DFT results

1. full-Heusler Co₂FeAl (110) surface, 6.0 Å thin film: DFT-PBEsol net magnetization 1.21 Bohr magnetons per atom
2. HfZrO4 in Pmmn, (010) surface, 7.1 Å film: DFT-PBEsol ionisation energy 5.84 eV
3. Sr4HfZr3O12 in P4/m: DFT-r2SCAN (remark: doubtful: it includes the strain energy of another functional's geometry) ΔE_mix vs. I4/mcm SrHfO₃ and I4/mcm SrZrO₃ 0.319 meV/atom
4. NaBiTi2O6 in C2/m, F substituting for O (3-fold site), 1 in 18: DFT-r2SCAN (remark: doubtful: it includes the strain energy of another functional's geometry) substitutional energy 0.32 eV
5. Li3Ag in P63/mmc: PW91 density of states within about 0.2 eV of the Fermi energy 0.363 states/eV per atom
6. InBNP in P3m1, (11-20) surface, 8.4 Å film: DFT-PBE E_vac − E_CBM 4.35 eV
7. TiRuIrAl in P4mm, Ti(Al)⁰, 32-atom simulation cell: DFT-PBEsol net spin magnetization integrated over the cell 0.942 μ_B, largest single-site spin moment (m_max) 0.097 μ_B
8. ordered Zr₀.₂₅Ti₀.₇₅O₂ in C222, V(Ti)⁰ (site 1 of 2), 36-site supercell, all Δμ = 0 relative to the elemental phases: SevenNet-0 (machine-learned potential) ΔE_f 12.70 eV
9. rhombohedral CsGeI₃, V(Cs)⁰, 45-site supercell, all Δμ = 0 relative to the elemental phases: DFT-r2SCAN ΔE_f 4.06 eV
10. SnSiGe₂O₈ in C2: DFT-PBEsol formation energy per atom -1.87 eV per atom
11. TaMoSe₄ in P6̄m2, V(Ta)⁰, 24-site supercell, all Δμ = 0 relative to the elemental phases: PBE+D3(BJ) ΔE_f 3.99 eV
12. ScGaO₃ in C2/m, N(O) (next to 1 Ga and 2 Sc), x_N = 16.7%: DFT-PBE net spin magnetization integrated over the cell 1 μ_B, largest single-site spin moment (m_max) 0.283 μ_B